DFT results

SevenNet-l3i5+D3(BJ) (machine-learned potential) run on RbLi2AsCl6 (space group R-3) finished: formation energy per atom = -1.52 eV/atom
PBEsol+D3(BJ) run on Ca6Mg5Al (space group Immm) (remark: doubtful: it includes the strain energy of another functional's geometry) finished: formation energy per atom = -0.10 eV/atom
r²SCAN run on Li2CdGe (space group Fm-3m) finished: formation energy per atom = -0.27 eV/atom
GGA-PBEsol run on RbMnO4 (space group Pnma) finished: formation energy per atom = -1.58 eV/atom
GGA-PBEsol run on CaMgCu (space group P21/c) finished: formation energy per atom = -0.11 eV/atom
GGA-PBEsol run on TaMo5W3 (space group Imm2) finished: formation energy per atom = -0.06 eV/atom
RPA@r2SCAN run on SrPbAl2O6 (space group Fm-3m) finished: formation energy per atom = -2.44 eV/atom
r2SCAN+rVV10 run on NbMo2SSe5 (space group Cm), sheet, 1 layer (remark: doubtful: it includes the strain energy of another functional's geometry) finished: formation energy per atom = -0.81 eV/atom
MS-B86bl run on MgScCu2 (space group P63/mmc) (remark: doubtful: it includes the strain energy of another functional's geometry) finished: formation energy per atom = -0.20 eV/atom
MS-PBEl run on Ge4RuP4 (space group P1) (remark: doubtful: it includes the strain energy of another functional's geometry) finished: formation energy per atom = -0.22 eV/atom
PET-MAD-S 1.6 (machine-learned potential) run on Sn3Si4C3 (space group Cm) finished: formation energy per atom = 0.39 eV/atom
rSCAN run on AgSbH6 (space group Fm-3m) (remark: doubtful: it includes the strain energy of another functional's geometry) finished: formation energy per atom = 0.40 eV/atom
PET-OMAD-S (machine-learned potential) run on In3Al2BAs6 (space group Cm) finished: formation energy per atom = -0.11 eV/atom
GGA-PBEsol run on Pb4SnSe2Te3 (space group C2/m) (remark: doubtful: it relaxed to a cell whose proportions differ from the given one's by over 8%) finished: formation energy per atom = -0.41 eV/atom
r2SCAN+SOC run on Ba2Pt6AlP (space group R-3m) (remark: doubtful: it includes the strain energy of another functional's geometry) finished: formation energy per atom = -0.87 eV/atom
PET-MAD-S 1.6 (machine-learned potential) run on V2CuGa (space group P21/m) finished: formation energy per atom = -0.11 eV/atom
r²SCAN run on Sc3Ti5N8 (space group R-3m) finished: formation energy per atom = -2.04 eV/atom
PET-OMat-S (machine-learned potential) run on Ga2AlP3 (space group C2) finished: formation energy per atom = -0.49 eV/atom
r²SCAN run on Sc2Co3RhSn2 (space group Fmmm) finished: formation energy per atom = -0.41 eV/atom
GGA-PBEsol run on Ag2Al2S2TeSe (space group P1) finished: formation energy per atom = -0.58 eV/atom
r²SCAN run on Hf4ZrSnN8 (space group Amm2) finished: formation energy per atom = -1.55 eV/atom
HSE06 run on Ca2TiSiSe2O12 (space group C2) finished: formation energy per atom = -2.07 eV/atom
HSE06+D3(BJ) run on TaWO4 (space group Cm) (remark: doubtful: it includes the strain energy of another functional's geometry) finished: formation energy per atom = -2.04 eV/atom
SevenNet-l3i5 (machine-learned potential) run on Ba3Sc4O9 (space group R-3m) finished: formation energy per atom = -3.22 eV/atom